Computed values

| Formula | Case | Method | Remark | Uncorrected vacancy formation energy referenced to O₂ at 0 K [eV] |
|---|---|---|---|---|
| shorted Hf₀.₅Zr₀.₅O₂-based FeCAP (Pca21 phase, (111) orientation) with Pt(111) electrodes | 6 cation planes thick, ordered alloy, fcc Pt strained to fit the film, abrupt single-domain model, polarization counted from cubic fluorite, polarized from bottom to top, with one O vacancy just above cation plane 5 from the bottom (by its place in the cubic fluorite), on a site that is fourfold in the bulk, one per 45 Å², neutral cell | LDA on r2SCAN+rVV10 geometries | not checked against measurements; an electrode reconstructed | 5.61 |